When hexagonal AlRhZr (P-62m) is calculated with PET-OMAD-S (machine-learned potential), the C44 is 70.26 GPa, the polycrystalline Poisson's ratio ν (Hill average) is 0.359, the polycrystalline longitudinal sound velocity is 5.349 km/s, the polycrystalline transverse sound velocity is 2.507 km/s and the Debye temperature ΘD from the average sound velocity is 328.0 K.

We ran PET-OMat-S (machine-learned potential) on ScMnNS (P4/mmm) and found that its C44 is 54.77 GPa, its polycrystalline Poisson's ratio ν (Hill average) is 0.192, its polycrystalline longitudinal sound velocity is 6.742 km/s, its polycrystalline transverse sound velocity is 4.163 km/s and its Debye temperature ΘD from the average sound velocity is 573.0 K.

We ran MACE-MPA-0 (machine-learned potential) on Hf2FeN (R3m) and found that its C44 is 55.32 GPa, its polycrystalline Poisson's ratio ν (Hill average) is 0.289, its polycrystalline longitudinal sound velocity is 4.102 km/s, its polycrystalline transverse sound velocity is 2.233 km/s and its Debye temperature ΘD from the average sound velocity is 306.6 K.

When Fe2Co5Ni (I4/mmm) is calculated with PET-OMat-S (machine-learned potential), the C44 is 129.9 GPa, the polycrystalline Poisson's ratio ν (Hill average) is 0.303, the polycrystalline longitudinal sound velocity is 5.695 km/s, the polycrystalline transverse sound velocity is 3.027 km/s and the Debye temperature ΘD from the average sound velocity is 452.4 K.

When trigonal Ac2SeTeH2 (P-3m1) is calculated with SevenNet-l3i5 (machine-learned potential), the C44 is 27.32 GPa, the polycrystalline Poisson's ratio ν (Hill average) is 0.267, the polycrystalline longitudinal sound velocity is 3.383 km/s, the polycrystalline transverse sound velocity is 1.908 km/s and the Debye temperature ΘD from the average sound velocity is 219.8 K.

When Nb2Ti3Mo4 (P-3m1) is calculated with MACE-MPA-0 (machine-learned potential), the C44 is 70.64 GPa, the polycrystalline Poisson's ratio ν (Hill average) is 0.363, the polycrystalline longitudinal sound velocity is 5.646 km/s, the polycrystalline transverse sound velocity is 2.621 km/s and the Debye temperature ΘD from the average sound velocity is 345.2 K.

We ran MACE-MPA-0 (machine-learned potential) on Co2PtNi3 (R-3m) and found that its C44 is 75.15 GPa, its polycrystalline Poisson's ratio ν (Hill average) is 0.309, its polycrystalline longitudinal sound velocity is 5.434 km/s, its polycrystalline transverse sound velocity is 2.856 km/s and its Debye temperature ΘD from the average sound velocity is 417.1 K.

We ran PET-OMat-S (machine-learned potential) on rhombohedral SnHfFeLiO6 (R3) (remark: not the ground state) and found that its C44 is 60.30 GPa, its polycrystalline Poisson's ratio ν (Hill average) is 0.286, its polycrystalline longitudinal sound velocity is 5.799 km/s, its polycrystalline transverse sound velocity is 3.175 km/s and its Debye temperature ΘD from the average sound velocity is 466.1 K.